formula	space group	case	method	remark	result	experiment
rhombohedral Sc2InAlN4	R3m	oxygen-for-nitrogen substitution (next to 3 Al and 3 In), 1/16 substitution	TASK	-	computed widest DOS gap near the Fermi level E_F 1.804 eV; computed E_gap (HOMO-LUMO) 0.000 eV	-
orthorhombic Ti4TaNbP2	Amm2	-	GGA-PBEsol	-	E_form -0.9 eV per atom	-
tetragonal V4SiSb2(101) surface	I4/mcm	4.2-Å-thick slab	WC	doubtful: it includes the strain energy of another functional's geometry	γ_surf 1.6 J/m^2	-
Mo2S3	P21/m	-	r²SCAN	-	lattice parameter a 6.139 Å; length of lattice vector b 3.212 Å; c 8.676 Å; ρ 5.731 g/cm^3; mean nearest-neighbor separation 2.384 Å; angle between the a and c axes of the conventional cell 102.6 deg	density = 5.806 g/cm³ (x-ray)